Calculations on the S_Si–Sn_Si pair in diamond cubic Si (charge +1, spin 1/2, about C3v symmetry, nucleus: S with 3 Si at 2.41 to 2.42 Å and 1 Sn at 2.65 Å, part of the defect, 2.41 Å from the atom with the most spin) with hybrid DFT (HSE06) (remark: probably depends on the cell's size) yield a quadrupole coupling eQVzz/h of ³³S of 7.08 MHz, a field-gradient asymmetry η of 0.00, a net spin on the atom (in its Voronoi cell) of 0.044 electrons, a net s spin on the atom (in its PAW sphere) of 0.053 electrons, a net p spin on the atom (in its PAW sphere) of -0.018 electrons and a net d spin on the atom (in its PAW sphere) of 0.001 electrons.

With RPBE on r2SCAN+rVV10 geometries, we obtain for one cadmium atom on an unsupported, defect-free monolayer of 1T-SnS2 (remark: the same calculation in r2SCAN+rVV10 missed its lab check; may not be converged; a lower state that displaces an atom of the sheet isn't counted) a binding energy (at its deepest site, against the free atom, positive if bound) of -0.62 eV.

With r2SCAN+rVV10, we obtain for an N atom (bonded to N) of intact adsorbed N2O on fluorinated monoclinic HfO2(001), with 7.6 bridging F per nm² (coverage 0.95 per nm²) (remark: one of several forms of this termination; the surface is metastable, as it has a lower form) a bond length N-N of 1.12 Å and a height above the adsorbate-free surface's top heavy atom of 2.3 Å.

With transition-state theory on HSE06-D3(BJ)//r2SCAN+rVV10, we obtain for the reaction O-H* + Ti(NMe2)4 → O-Ti(NMe2)3* + HNMe2 (first ligand exchange) on GaAs(110), with one OH on each top Ga and one H on each top As (1.35 nm² cell) (remark: r2SCAN+rVV10 missed its lab check on barriers) a log10 of the rate constant of crossing the barrier in s⁻¹ (from the adsorbed state, 100 °C) of 9.6, a log10 of the rate constant of crossing the barrier in s⁻¹ (from the adsorbed state, 200 °C) of 10.1, a log10 of the rate constant of crossing the barrier in s⁻¹ (from the adsorbed state, 300 °C) of 10.5 and a log10 of the rate constant of crossing the barrier in s⁻¹ (from the adsorbed state, 400 °C) of 10.8.

With hybrid DFT (HSE06), we obtain for the Li_Ga–H_i pair in beta-Ga2O3 (on the Ga site with 4 O neighbours at a mean 1.84 Å, net spin 1 μB at charge 0 and 0 μB at charge -1) (remark: the carrier changes its orbital on the way; the host also self-traps holes; such barriers missed their lab check, and real ones can be far lower) a Marcus capture barrier (hole capture at charge -1) of 0.00 eV.

With r2SCAN ΔSCF on r2SCAN+rVV10 geometries, we obtain for a C atom (in a molecule with no bond to the surface; bonded to 3 H and C; one of 3 alike) of intact adsorbed AsEt3 on (101)-oriented α-cristobalite SiO2 with a single-silanol surface concentration of 4.9 × 10¹⁴ cm⁻² (coverage 0.61 per nm²) (remark: not checked against measurements) a core-level C 1s binding-energy shift (relative to C bonded to 3 H and C in gaseous AsEt3) of -0.32 eV, an initial-state part of the C 1s shift (relative to C bonded to 3 H and C in gaseous AsEt3) of 0.38 eV and a final-state (screening) part of the C 1s shift (relative to C bonded to 3 H and C in gaseous AsEt3) of -0.70 eV.

With HISS, we obtain for Os_Al in 2H-AlN (net spin 1 μB at charge +2 and 0 μB at charge +1) (remark: such values missed their lab check) a relaxation energy (charge +2, from the geometry of charge +1) of 0.72 eV, a Huang Rhys factor (charge +2, from the geometry of charge +1) of 14, an effective phonon energy (charge +2, along the +2/+1 configuration coordinate) of 44 meV, a relaxation energy (charge +1, from the geometry of charge +2) of 0.74 eV, a Huang Rhys factor (charge +1, from the geometry of charge +2) of 14 and an effective phonon energy (charge +1, along the +2/+1 configuration coordinate) of 45 meV.

Calculations on an O atom (neighbours Zn at 1.89 Å (which has 3 O), Zn at 1.95 Å (4 O), Zn at 2.10 Å (5 O), In at 2.19 Å (5 O)) in a-In-Zn-O (cation ratio In:Zn = 1:5) (defect-free, quenched sample 6) with r2SCAN ΔSCF (remark: not checked against measurements; a learned potential made the glass) yield a core-level O 1s binding-energy shift (relative to its element's mean in the defect-free film) of 0.11 eV.